DFT results

monolayer NbOFCl in the NbOI₂ structure, F on the upper side and Cl on the lower side (polar initial guess, then relaxed) was studied in LDA (remark: the same calculation in r2SCAN+rVV10 missed its lab check; it has no polar well), where its polar displacement of the metals along the metal-oxygen chain axis equals 0.001 Å. an NbOI2-type monolayer of NbOI2 (at +4% biaxial strain, relaxed from a polar start) was studied in r2SCAN+rVV10 (remark: this method missed its lab check), where its polar displacement of the metals along the metal-oxygen chain axis equals 0.242 Å.